We ran GGA-PBEsol on Ta3NbHf2C6 (space group P3m1) (on the lattice of Ta3NbTi2C6) and found that its ρ(300 K) is 16.0 μΩ cm.

We ran r²SCAN on orthorhombic Y2Ga3Al3 (space group Pmmm, orthorhombic) and found that its ρ(300 K) is 14.5 μΩ cm.

We ran GGA-PBEsol on BaRhIrSi2 (space group I-4m2) and found that its ρ(300 K) is 18.5 μΩ cm.

When tetragonal ZrTiZnIn (space group P4mm, tetragonal) is calculated with GGA-PBEsol, the ρ(300 K) is 33.5 μΩ cm.